Simulation summary

Calculations on LiNb36B24 (No. 83) (spin polarisation off) with r²SCAN yield a density of 7.77 g/cm³, a cohesive energy of 6.86 eV/atom and a states at Fermi level of 0.242 per eV per atom. Calculations on AgCuCdGeSe4 (I-4) with r2SCAN+rVV10 yield a theoretical band gap of 0.33 eV. With r2SCAN+rVV10, we obtain for MgAs4 (No. 92) a density of 4.65 g/cm³, an energy above competing phases of -43 meV/atom and a cohesive energy of 3.11 eV/atom. In the lab, MgAs4 (P41212) shows a density of 4.62 g/cm³. Calculations on SrCaS2 (No. 123) with DD-r2SCANH with spin-orbit coupling yield a theoretical band gap of 4.21 eV. With r²SCAN, we obtain for the (100) surface of pseudowollastonite-type SrGeO3 (C2/c) a surface energy of 0.79 J/m2. With r²SCAN, we obtain for Na2ZnGeS4 (No. 82) a net moment of 0.00 μB/atom. With r²SCAN, we obtain for SrTi2Nb2O6 (P4/mmm) a bulk modulus of 196 GPa. Calculations on the (01-12) face of Mg3TeO6 (No. 148) with r²SCAN (remark: on (01−12), next to Mg and O) yield an energy of H2's fragments side by side in r2SCAN of -0.66 eV. With r²SCAN, we obtain for the (100) face of ScGeO (No. 129) a work function of 3.78 eV. Calculations on the (10-12) face of LaAuGe (No. 186) with r²SCAN yield a surface energy of 0.99 J/m2. With a hydrogen-like model (on r2SCAN's band mass), we obtain for interstitial Al in Sr2Ga2O5 (Pbca) (remark: a hydrogen-like estimate) a defect's donor level, below the conduction-band bottom of 0.04 eV. Calculations on interstitial C in CdZn4Te4Se (Imm2) with r2SCAN+rVV10 (remark: with the framework broken) yield a binding energy of one added C atom of -5.06 eV. With r²SCAN, we obtain for a nitrogen interstitial in WC-type NbN a binding energy of one added N atom of -3.85 eV, a volume that one added N atom takes up of 11.7 Å³ and a change of the cell's net moment with one N atom added of 0.00 μB. Calculations on Ag4MnIr3(SO4)8 (P-1) with r2SCANh yield a density of 4.98 g/cm³. With r2SCAN+rVV10, we obtain for Li2PtSb (No. 216) a volume of 15.5 Å³/atom. Calculations on SrGaAlSe4 (P4/nbm) with r2SCAN+rVV10 yield an electrons' least distance to the next band, among the states near their edge of 1.78 eV, an electron mass in the lightest direction of 0.21 mₑ, an electron mass in the heaviest direction of 0.47 mₑ, a distance from the electrons' edge to the other spin's of 0.00 eV, an electrons' distance to the next band at their edge of 1.96 eV and a holes' least distance to the next band, among the states near their edge of 0.00 eV. With a hydrogen-like model (on r2SCAN+rVV10's band mass), we obtain for Ge on Sb's site in Ga4SnSb2Se (I-42m) (remark: a hydrogen-like estimate) a defect's acceptor level, above the valence-band top of 0.02 eV and a defect's deepest level, from the nearer band edge of 0.02 eV. Calculations on the (20-21) face of ZrIrSn (No. 189) with GGA-PBEsol yield a surface energy of 1.64 J/m2. Calculations on the (11-3) face of CaLa2TiO6 (No. 14) with r²SCAN yield a surface energy of 0.99 J/m2. Calculations on the (010) face of Fe6Ga2Al (No. 12) with RPBE yield an adsorption energy of O by RPBE of -0.029 eV. Calculations on In2GaAs3 (No. 119) with HSE yield a theoretical least direct gap of 0.59 eV and a theoretical band gap with spin-orbit coupling of 0.46 eV. With r²SCAN, we obtain for ZrZnAl2 (No. 123) (spin polarisation off) a volume of 16.7 Å³/atom. Calculations on CaNiGe2 (No. 63) with GGA-PBEsol yield a net moment of 0.00 μB/atom. With r²SCAN, we obtain for MnFe5Al6 (No. 65) (spin polarisation off) an energy of formation of -0.03 eV/atom. With GGA-PBEsol, we obtain for Ru5Rh (No. 8) a density of 12.62 g/cm³, an energy above competing phases of 6 meV/atom and a states at Fermi level of 0.83 per eV per atom. With HSE, we obtain for Cu2ZnGeTe3Se (No. 8) a theoretical band gap of 0.37 eV. With r2SCAN+U, we obtain for Al2VO4 (No. 74) a net moment of 0.00 μB/atom. With G₀W₀@r2SCAN, with the vacuum from r2SCAN, we obtain for the (03-32) face of Sc2TeO6 (No. 150) (remark: about 0.3 eV more on a face of like energy) an electron affinity by G0W0 of 3.03 eV and an ionisation energy by G0W0 at the most stable face of 8.77 eV. Calculations on LaRhAs (No. 109) with r²SCAN yield a net moment of 0.00 μB/atom. Calculations on Li2FeI4 (No. 111) with r2SCAN+rVV10 yield a volume of 34.1 Å³/atom. With HSE, we obtain for cubic ZrV2O7 (No. 205) a volume of 17.6 Å³/atom. With r²SCAN, we obtain for Cr5B6 (No. 65) a net moment of 0.00 μB/atom.